Computed values

At the RPBE on r2SCAN geometries level, Pt impurity in Ta2C [P-3m1] (chemical potentials bounded by the elemental phases or spontaneous vacancy formation, competing compounds not considered) (remark: the same calculation in r2SCAN missed its lab check; this route is in doubt) shows an equilibrium activation energy of diffusion by Ta vacancies, from its most stable site (Ta-rich) of 7.06 eV and an equilibrium activation energy of diffusion by Ta vacancies, from its most stable site (C-rich) of 6.07 eV.
At the r2SCAN+rVV10//rev-vdW-DF2 level, cyclo[CH(SiI2)CHCHCHCH]* + * → cyclo[CH(SiI)CHCHCHCH]* + I* on CoSi2(110) (Co/Si-terminated) (remark: the same calculation in rev-vdW-DF2 missed its lab check; no saddle, as the path falls straight to the products) shows an energy of the proposed path's top above the adsorbed reactant of 0.01 eV.
At the DFT (r2SCAN) level, Sr on Hf's site next to a vacancy of O in monoclinic HfO2 [P21/c] (on the O site with 3 Hf neighbours at a mean 2.08 Å, net spin 0 μB at charge 0 and 1 μB at charge -1) (remark: such energies were too low in their lab check) shows a vertical photoionization energy (electron release from charge -1) of 2.28 eV.
At the DFT (PBEsol) level, the band of the bend of NH bonded to Al and Hf (mixed with the antisymmetric Al-N stretch of NH bonded to three Al; the lower in wavenumber of 2 such; one mode per cell) at the reacting site after the step N-H* + Hf(NEtMe)4 → N-Hf(NEtMe)3* + HNEtMe on NH2/H-terminated AlN(10-10) (one NH2 on each surface Al, one H on each surface N) (cell area 0.9 nm²) (remark: the product may have lower forms) shows a harmonic wavenumber of 670 cm-1.
According to DFT (r2SCAN), defect-free fcc Cu (minimal cell that admits no slip, under tension along the (321) plane normal at 0 K, no transverse strain or shear, positive stress means tension) has a normal stress (at 0% strain) of 0.5 GPa, a normal stress (at 3% strain) of 7.1 GPa, a normal stress (at 6% strain) of 12.0 GPa, a normal stress (at 9% strain) of 15.7 GPa, a normal stress (at 12% strain) of 18.5 GPa and a normal stress (at 15% strain) of 20.3 GPa.
According to DFT (PBEsol), a 4-atom Ta cluster on bare β-Si3N4(0001) (lowest-energy structure found, unreacted with the surface) (remark: the same calculation in r2SCAN+rVV10 missed its lab check; an atom lies within the surface; rests on an intact structure that is metastable against reacting with the surface; a cluster fell apart in this method; the surface is metastable, as it has a lower form) has an energy per atom relative to the bulk metal of 0.59 eV, a binding energy per atom against free atoms (positive if bound) of 8.34 eV and an energy to split into adsorbed clusters of 2 and 2 atoms of 0.46 eV.
According to harmonic transition-state theory on RPBE//rev-vdW-DF2, the reaction MoO2(acac)2* → MoO2(acac)* + acac* on Mo(110) precovered with 3.4 C2H5 per nm² (1.75 nm² cell, acac: acetylacetonate) (remark: the barrier may be far too high, as the path may not begin at the reactant's lowest pose; the barrier may be far too high, as the top wasn't joined to the reactant; no saddle, as the path falls straight to the products; may be too fast, as any rise to the separated fragments isn't counted) has a log10 of the forward rate constant in s⁻¹ (200 °C) of 7.5, a log10 of the forward rate constant in s⁻¹ (300 °C) of 8.5, a log10 of the forward rate constant in s⁻¹ (400 °C) of 9.1 and a log10 of the reaction probability per collision from the gas (300 °C, if the layer doesn't block it) of -6.0.
At the ωB97M-V/SMD//B3LYP-D4 level, the fifth transition state in the aqueous cleavage of the Ge-N bond of GeF3-NHGe(OH)3 (a cluster model of the oxidised surface of a nitride of Ge) by HF (3 further explicit waters, etchant at 1 mol/L, associative path; at this point: Ge-N breaks) shows an intrinsic atomic orbital charge on the central Ge of 1.91 e and an intrinsic atomic orbital charge on the leaving N of -0.97 e.
According to DFT (PBEsol), SiC [F-43m] (under uniaxial tension along [210], all other stress components relaxed) has a true tensile stress (at 1% tensile strain) of 3.94 GPa, a true tensile stress (at 2.5% tensile strain) of 9.75 GPa, a true tensile stress (at 5% tensile strain) of 19.0 GPa, a true tensile stress (at 7.5% tensile strain) of 27.6 GPa, a true tensile stress (at 10% tensile strain) of 35.3 GPa and a true tensile stress (at 12.5% tensile strain) of 41.8 GPa.
According to DFT (r2SCAN), an O atom (bonded to 2 Ga and 1 Zn; 3.41 Å from the defect) at an O vacancy (charge +2; the missing O was bonded to 2 Ga and 1 Zn; nearest metals Zn at 1.7 Å, Ga at 2.2 Å, Ga at 2.6 Å, Ga at 3.1 Å and Zn at 3.1 Å) in amorphous oxide of Ga and Zn in the atomic ratio 2:1 (remark: such values missed their lab check; a learned potential made the glass; includes a lasting rearrangement of the glass) has a quadrupole coupling C_Q of ¹⁷O of 5.29 MHz and a field-gradient asymmetry η of 0.52.
According to DD-r2SCAN, Al on Sn's site next to Ta on Sn's site in rutile SnO2 [P42/mnm] (in its lowest form at each charge) (remark: the supercell may bias an open shell's anisotropy; not checked against measurements) has a lowest principal value of the elastic dipole (positive if it expands the crystal) (charge +1, Fermi level at the valence band top) of -17.4 eV, a middle principal value of the elastic dipole (positive if it expands the crystal) (charge +1, Fermi level at the valence band top) of -16.7 eV and a highest principal value of the elastic dipole (positive if it expands the crystal) (charge +1, Fermi level at the valence band top) of -3.4 eV.
According to hybrid DFT (HSE06), a substitutional cadmium impurity at the indium site in c-In2O3 (charge +1, spin 1, on the In site with 6 O at a mean 2.19 Å, about C2 symmetry, nucleus: In with 6 O at 2.13 to 2.19 Å, 2.19 Å from the atom with the most spin, mean of 2 alike) (remark: a lower, rearranged state exists) has a quadrupole coupling eQVzz/h of ¹¹⁵In of -104 MHz, a field-gradient asymmetry η of 0.34, a net spin on the atom (in its Voronoi cell) of -0.009 electrons, a net s spin on the atom (in its PAW sphere) of -0.006 electrons, a net p spin on the atom (in its PAW sphere) of -0.007 electrons and a net d spin on the atom (in its PAW sphere) of 0.001 electrons.
According to CCSD(T)//ωB97X-D3(BJ), the gas-phase dissociative ionization e⁻ + TiF4(NCMe) → TiF3(NCMe) + F⁺ + 2 e⁻ (NCMe: acetonitrile) (remark: not checked against measurements; some of this molecule's thresholds have a large triples correction) has a thermochemical threshold energy at 0 K of 22.78 eV.
According to DD-RSH-CAM, a substitutional silicon impurity at the tellurium site in cubic ZnTe has a distance from the Si atom to its nearest neighbour, Zn (charge +1) of 2.42 Å and a displacement of the Si atom from the lattice site (charge +1) of 0.20 Å.
At the binary-encounter-Bethe (BEB) theory on G0W0 levels//ωB97X-D3(BJ) level, gaseous PtO (name: platinum monoxide) (remark: not checked against measurements) shows a total electron-impact ionization cross section at 10 eV of 0.0553 Å², a total electron-impact ionization cross section at 12 eV of 0.622 Å², a total electron-impact ionization cross section at 15 eV of 1.76 Å², a total electron-impact ionization cross section at 20 eV of 3.65 Å², a total electron-impact ionization cross section at 30 eV of 6.00 Å² and a total electron-impact ionization cross section at 50 eV of 7.87 Å².
According to r2SCAN+rVV10, a surface Ru atom (bonded to 9 Ru, and to O of the adsorbate; level with the adsorbate-free surface's top heavy atom; one of 3 alike) beside intact adsorbed Ru(acac)3 on bare Ru(0001) slab (at a coverage of 0.63/nm²) (remark: partly dissociated, with a bond stretched by over 18%) has a shortest bond length Ru-Ru of 2.56 Å, a longest bond length Ru-Ru of 2.76 Å and a bond length Ru-O (to the adsorbate) of 2.05 Å.
According to optB88-vdW//rev-vdW-DF2, CH3 adsorbed on Al-terminated γ-TiAl(110) precovered with 3.7 CH3CH(CH3)O per nm² (1.37 nm² cell) (remark: the same calculation in rev-vdW-DF2 missed its lab check on clean surfaces; the search may have missed a lower arrangement of the layer) has an adsorption energy (negative if bound) of -1.98 eV and a change in adsorption energy from the clean surface (positive if weaker) of -0.09 eV.
At the hybrid DFT (HSE06) level, a substitutional nitrogen impurity at the oxygen site adjacent to a substitutional silver impurity at the zinc site in wurtzite ZnO [P6_3mc] (charge -1, spin 1/2, about C3v symmetry, nucleus: Zn with 1 N at 1.92 Å and 3 O at 1.99 to 2.02 Å, 1.92 Å from the atom with the most spin, mean of 3 alike) (remark: the isotropic part lacks core polarization) shows an isotropic ⁶⁷Zn hyperfine coupling a of -19.8 MHz and an axial ⁶⁷Zn hyperfine coupling b (A∥ = a + 2b) of -1.84 MHz.
According to DFT (r2SCAN), cleavage fracture on a (111) plane decorated with Ti_Rh substitutional defects in Rh [Fm-3m] (Ti areal density 4.0 nm⁻², i.e. 1 per 4 in-plane primitive cells, uncharged cell, interlayer spacing 2.19 Å at the cut) (remark: r2SCAN probably overstates the clean faces' magnetism) has a traction (at a rigid opening of 0.25 Å) of 29.3 GPa, a traction (at a rigid opening of 0.45 Å) of 35.1 GPa, a traction (at a rigid opening of 0.49 Å) of 35.2 GPa, a traction (at a rigid opening of 0.65 Å) of 33.7 GPa, a traction (at a rigid opening of 0.9 Å) of 28.3 GPa and a traction (at a rigid opening of 1.4 Å) of 16.5 GPa.
According to PBEsol on r2SCAN geometries, Pt on Ti's site in amorphous TiSi (mean over sites) (remark: not checked against measurements; a learned potential made the glass) has a substitution energy (against bulk Pt and bulk Ti) of 0.17 eV.
According to DFT (r2SCAN), interstitial W in organosilicate glass (SiCOH) with a CH3/Si ratio of 2/3 (charge state +2, ground-state site in each structural model, averaged over models) (remark: the glass is a bond-switching model) has a Bader charge of W of 1.93 e and a net spin moment of 2 μB.
According to r2SCAN+rVV10, the band of the bend of CH bonded to two C and three W (mixed with the bend of CH bonded to two C and W; the highest in wavenumber of 3 such; one mode per cell) at the reacting site after the step RuCp2 → Ru(C5H5)* + C5H5* on bare tungsten (110) substrate (cell area 1.1 nm²) (remark: such values missed their lab check in r2SCAN+rVV10; the product may have lower forms) has a harmonic wavenumber of 1193 cm-1 and a harmonic wavenumber with D in place of H of 940 cm-1.
According to LAK on r2SCAN geometries, an O atom (bonded to 1 In and 2 Ga at 1.80 to 2.22 Å) in amorphous oxide of In and Ga in the atomic ratio 1:2 (pristine structure from quench run 8) (remark: such values missed their lab check; a learned potential made the glass) has a quadrupole coupling C_Q of ¹⁷O of 3.99 MHz.
According to HSE06//r2SCAN+rVV10, Cl/Si0.5Ge0.5(100)-p(2×2) (buckled dimers) at 4.9 Cl nm⁻², from the clean surface (1.23 nm² surface cell) (remark: one random arrangement of the alloy; r2SCAN+rVV10 missed its lab check on level shifts) has a shift of the vacuum level from the unmodified surface (against the potential deep in the slab) of 0.94 eV.